DFT results

| Compound | Symmetry | System | Theory | Remark | Total magnetic moment per atom [Bohr magnetons per atom] |
|---|---|---|---|---|---|
| tantalum manganese selenide (TaMnSe₅) | #11 | +1.5% [010] uniaxial strain | LDA | not the ground state | 0.52 |
| FeSi-type CrGe | - | P = 6 GPa | TASK | - | 0.97 |